Computed values

| compound | system | method | remark | passivation reaction energy (negative if exothermic) exchanging atoms with hcp Mg and hcp Hf (Fermi level at mid-gap of amorphous InGaZnO4) [eV] |
|---|---|---|---|---|
| O vacancy with Mg in place of Hf beside it near the interface of amorphous HfO2 on amorphous InGaZnO4 | depth in a-HfO2 = 0.0 Å, relative to interface 1 | HSE06 | one site in one model; includes a wider rearrangement of the stack; a lower structure may be missing; a hybrid's energy for a metal is a doubtful reference; not checked against measurements | 6.11 |